Computed values

Within HSE06, an As vacancy with added H near the interface of Al₂O₃ on In₀.₅Ga₀.₅As(001) terminated by arsenic (1.1 Å into the In0.5Ga0.5As from interface 1, the upper As-terminated (001) face of In0.5Ga0.5As against Al2O3) (remark: one site in one model; shallow levels aren't counted) is found to have a defect charge q stable over the whole In₀.₅Ga₀.₅As bandgap of 2 e.